LiGaN in P-3m1
functional: DFT-HSE06
calculated E_g (direct): 2.83 eV

CaGd2ThAs4 in R-3m
functional: DFT-HSE06
calculated E_g (direct): 0.36 eV